First-principles data

According to DFT-r2SCAN, substitutional Fe on the Zr site (Fe(Zr)) in orthorhombic lead zirconate in Pbam, #55 has a nearest-neighbour Fe–O distance, charge state -4 of 1.99 Å and an off-center displacement of Fe (charge state -4) of 0.58 Å.